{"formula": "dissociation of adsorbed SiHCl3 into adsorbed SiCl3 and H on the Co/Si-terminated CoSi(100) surface", "xc": "harmonic transition-state theory on rev-vdW-DF2", "remark": "this method missed its lab check on barriers; a pose with a barely broken bond is lower; it probably has a faster way to split; an earlier saddle may be higher; further bonds break past the saddle", "log10 of the rate constant of the forward reaction in s⁻¹ at 200 °C": 13.0, "log10 of the rate constant of the forward reaction in s⁻¹ at 300 °C": 13.1, "log10 of the rate constant of the forward reaction in s⁻¹ at 400 °C": 13.0}